Simulation summary

With r²SCAN+rVV10 with HSE06 band edges, we obtain for O on the Bi site in tetragonal BaMgBiF [P4/nmm] (optimal growth conditions for forming the defect) a defect formation energy at the valence band maximum (q = +1) of 1.10 eV, a defect formation energy at the valence band maximum (q = 0) of 2.36 eV and a defect formation energy at the valence band maximum (q = -1) of 3.96 eV.
With r2SCAN meta-GGA, we obtain for the (201) surface plane of monoclinic Sr$_{6}$Sc$_{2}$Al$_{4}$O$_{15}$ [C2] (outermost layer half a layer of SrO, subsurface SrAlO, from the bulk band edges) a VBM depth below vacuum of 5.1 eV.
Calculations on a random alloy of Ag1.75Cu0.25ZnSiS4 [Pc] with r2SCAN meta-GGA yield an average volume per atom of 20 Å³/atom.
With r²SCAN+rVV10 with HSE06 band edges, we obtain for Cr on the In site in monoclinic ordered AgInSe$_{1.5}$S$_{0.5}$ [C2] an emission bandwidth at 300 K for electron capture by a center of charge +1 of 0.28 eV.
With r2SCAN meta-GGA, we obtain for the (101) surface plane of α-Ba$_{2}$P$_{2}$O$_{7}$ (outermost layer Ba, subsurface BaO$_{2}$ and PO$_{3}$) a displacement of surface barium atoms away from the middle of the slab of -0.42 Å.
With HSE06 hybrid DFT, we obtain for the (0001) surface plane of rhombohedral InGeTe$_{3}$ [R$\bar{3}$] (outermost layer 3 Te, subsurface Ge, from the bulk band edges) a VBM depth below vacuum of 5.6 eV.
Calculations on a neutral O vacancy in Ag2W2O7 [P-1] (site 2i at 0.34 0.23 0.51, O-rich) with r2SCAN meta-GGA yield an E$_{f}$ of 4.0 eV.
With r²SCAN with HSE06 band edges, we obtain for interstitial O in triclinic Bi$_{4}$Ta$_{2}$O$_{11}$ [P$\bar{1}$] (optimal growth conditions for forming the defect) (remark: further charges may be stable) a defect formation enthalpy with the Fermi energy at midgap of 0.52 eV.
With HSE06 hybrid DFT, we obtain for the complex formed by Ga on the Si site and Sc on the Si site in 4H-SiC an E$_{bind}$ for Fermi energy at the valence band edge (energy cost of separating the pair) of 0.37 eV, an E$_{bind}$ for Fermi energy at mid-gap (energy cost of separating the pair) of -0.48 eV, an E$_{bind}$ for Fermi energy at the conduction band edge (energy cost of separating the pair) of -0.48 eV and an E$_{bind}$ for neutral pair from neutral constituents (energy cost of separating the pair) of 0.37 eV.
With HSE06 hybrid DFT, we obtain for the (001) surface plane of orthorhombic SeO$_{2}$ [P2$_{1}$2$_{1}$2$_{1}$] (outermost layer O, subsurface Se, from the bulk band edges) an electron affinity χ of 4.1 eV.
With r2SCAN meta-GGA, we obtain for the complex formed by C on the Al site and C on the O site in sapphire (Al$_{2}$O$_{3}$) (remark: a level of C_Al–C_O may be missing) a metastable (+2/+3) defect level above the top of the valence band of 2.45 eV, a metastable (+1/+2) defect level above the top of the valence band of 1.97 eV, a metastable (0/+1) defect level above the top of the valence band of 1.92 eV, a metastable (-2/-1) defect level above the top of the valence band of 5.38 eV and a metastable (-3/-2) defect level above the top of the valence band of 4.34 eV.
Calculations on interstitial S in cubic ZrOS [P2$_{1}$3] with r²SCAN with HSE06 band edges yield a ZPL energy for electron capture by the +2 charge state of 2.70 eV, a relaxation energy for electron capture in charge state +2 of 1.27 eV, a peak emission energy E$_{em}$ for electron capture at charge +2 (if radiative) of 1.43 eV and an emission bandwidth at 300 K for electron capture by a center of charge +2 of 0.64 eV.
Calculations on the (100) surface plane of monoclinic Pr$_{2}$Ta$_{2}$O$_{7}$Cl$_{2}$ [C2/m] (outermost layer Cl (out of OCl), subsurface Pr, O (out of OCl) and O, from the bulk band edges) with HSE06 hybrid DFT (remark: 4f levels left out) yield a VBM depth below vacuum of 8.8 eV.
Calculations on the (101) surface of NbCoB2 [Pnma] (ending in 2 Co over 2 B) with r2SCAN meta-GGA yield a direction-averaged surface stress (tensile positive) of 2.8 N/m.
Calculations on a H interstitial defect in monoclinic RbTmP$_{4}$O$_{12}$ [P2$_{1}$/c] (optimal growth conditions for forming the defect) with r²SCAN with HSE06 band edges yield a defect formation enthalpy with the Fermi energy at midgap of 1.36 eV.
Calculations on Ge on Si's site next to Sn on Si's site in diamond cubic Si [Fd-3m] with HSE06 hybrid DFT yield a total magnetic moment in charge state 0 of 0 Bohr magnetons.
With r²SCAN+rVV10 with HSE06 band edges, we obtain for Mg on In's site in In2GeSe [I-42d] a N$_{unpaired}$ (q = 0) of 1 and a N$_{unpaired}$ (q = -1) of 0.00.
Calculations on the complex formed by Si on the Hf site and a F interstitial defect in monoclinic HfO$_{2}$ with HSE06 hybrid DFT (remark: Si_Hf–F_i(+2) can rearrange into a lower defect; Si_Hf–F_i can rearrange into a lower defect; the host may rearrange around Si_Hf–F_i(+2); F_i(+1) can rearrange into a lower defect; F_i can rearrange into a lower defect) yield an E$_{bind}$ for Si$_\text{Hf}^{+1}$ + F$_\text{i}^{+1}$ -> (Si$_\text{Hf}$–F$_\text{i}$)$^{+2}$ (energy cost of separating the pair) of 0.32 eV.
Calculations on a Be vacancy in tetragonal Cu$_{2}$BeSnS$_{4}$ [I$\bar{4}$2m] (optimal growth conditions for forming the defect) with r²SCAN with HSE06 band edges (remark: further charges may be stable) yield a defect formation enthalpy with the Fermi energy at midgap of 0.86 eV.
With r²SCAN with HSE06 band edges, we obtain for Li on the Sr site in orthorhombic SrSc$_{2}$S$_{4}$ [Pnma] (optimal growth conditions for forming the defect) (remark: further charges may be stable) a defect formation enthalpy with the Fermi energy at midgap of 0.39 eV.
With r2SCAN meta-GGA, we obtain for the (10$\bar{1}$1) surface plane of rhombohedral ZrTaC$_{2}$ [R$\bar{3}$m] (outermost layer Zr, subsurface C and, on the other side, outermost layer C, subsurface Ta) an average surface energy of 3.26 J m-2 and a mean direction-averaged surface stress (tensile positive) of 0.6 N/m.
Calculations on a neutral Lu vacancy in LuVO$_{3}$ perovskite (Lu-rich regime) with r²SCAN+U yield a ΔM$_{tot}$ of -3 Bohr magnetons.
Calculations on O diffusion via vacancies in orthorhombic Bi$_{2}$WO$_{6}$ [Aea2] (ion charge: -2, path: the easiest) with HSE06 on a learned potential's paths yield an E$_{m}$ of 0.40 eV.
With HSE06 hybrid DFT, we obtain for a random alloy of In0.867Ru0.133Sb [F-43m] a computed band-gap energy of 0.3 eV.